Calculated properties

| compound | case | method | change in the cation's energy on relaxing from the neutral's geometry [eV] |
|---|---|---|---|
| gaseous Hf(GeH3)(NMe2)3 | name: tris(dimethylamido)(germyl)hafnium | ωB97M-V//ωB97X-D3(BJ) | -0.68 |